With HSE06, we obtain for interstitial B in GeAsSe (Pnna) a nearest-neighbor B-As distance (charge state 0) of 2.04 Å and a nearest-neighbor B-As distance (charge state -3) of 2.06 Å.